Calculated properties

We ran DFT (LDA) on Y4SiAs2Se(100) (I-4m2) (8.6 Å film) and found that its D(E) averaged from about 0.2 eV below to about 0.2 eV above E_F is 0.154 states/eV per atom.
We ran DFT-HSE06 on InAl2P2Sb(100) (I-4m2) (6.2 Å film) and found that its E_surf is 0.76 J m⁻².